DFT results

## BiSbTe3 (No. 10), beryllium incorporated on the antimony sublattice, ordered alloy
DD-RSH-CAM results
shortest Be–Te bond length, q = -1: 2.39 Å
Be displacement from the ideal lattice site, charge state -1: 1.15 Å